DFT results

Pt4Zn3Ga in Pmmm / PBEsol / resistivity at 300 K of a square wire 8 nm wide, with spin-orbit coupling 14.0 μΩ cm